First-principles data

With MACE-MPA-0 (machine-learned potential), we obtain for In3GaTe2S2 in F222 (at 3 GPa) an atomic volume of 26.5 Å3/atom. Calculations on Hg3GeO4 in P1 (+1.5% biaxial strain in the (100) plane) with r2SCANh yield a calculated band-gap energy of 2.75 eV. With MACE-MPA-0 (machine-learned potential), we obtain for Ni2Pd5 in C2/m an atomic volume of 14.3 Å3/atom. Calculations on C<sub>6</sub>F<sub>8</sub>O<sub>4</sub> in P-1 (uniaxial strain ∥ [100]: -3%) with GLLB-SC yield a calculated minimum direct energy gap of 5.044 eV.